DFT results

crystal	space group	system	functional	result
tetragonal Ga$_3$Mg	I4/mmm	Li$_{Ga}$ center (site 1 of 2), 16.7% Li-doped	r2SCAN+D4	density of states N(E) averaged over approximately E$_F$ ± 0.4 eV 0.326 states/eV per atom
hexagonal FeSr$_3$N$_3$	P6$_3$/m	neutral Li$_{i}$ center, periodic cell with 28 atoms	hybrid DFT (HSE06)	density of states N(E) averaged over approximately E$_F$ ± 0.4 eV 0.124 states/eV per atom; total spin magnetic moment of the cell 0.008 Bohr magnetons; maximum atom-resolved spin moment 2.586 Bohr magnetons